Computed values

With G0W0@ωB97X-D3(BJ)//ωB97X-D3(BJ), we obtain for gaseous RuI2(CO) (name: carbonyldiiodoruthenium) (remark: not checked against measurements) a binding energy of occupied level 7 (counted from the highest, with levels of like energy grouped) of 10.5 eV, a binding energy of occupied level 8 (counted from the highest, with levels of like energy grouped) of 10.8 eV, a binding energy of occupied level 9 (counted from the highest, with levels of like energy grouped) of 11.4 eV, a binding energy of occupied level 10 (counted from the highest, with levels of like energy grouped) of 11.6 eV, a binding energy of occupied level 11 (counted from the highest, with levels of like energy grouped) of 12.1 eV and a binding energy of occupied level 12 (counted from the highest, with levels of like energy grouped) of 12.2 eV.